{"compound": "Ni2TeO3Cl2", "space_group": "P21/m, No. 11", "method": "r2SCAN+U", "remark": "with a line 89% as strong at 585 cm⁻¹", "wavenumber of the most intense infrared absorption band [cm^-1]": 720}
{"compound": "InCuBaF7", "space_group": "C2/c, No. 15", "method": "r²SCAN", "remark": "with a line 97% as strong at 371 cm⁻¹", "wavenumber of the most intense infrared absorption band [cm^-1]": 516}